First-principles data

crystalline germanium (Fd-3m) doped to 1.4×10²¹ cm⁻³ with substitutional boron (3.12 atomic percent), periodic neutral impurities, r2SCAN lattice of the undoped host, spin-orbit coupling neglected, conduction band minimum taken at the L point by r2SCAN (remark: the same calculation in HSE06 missed its lab check; the band edge that is followed isn't the host's outermost in this method) → theoretical change in the band gap (undoped host with as many holes in jellium) 0.015 eV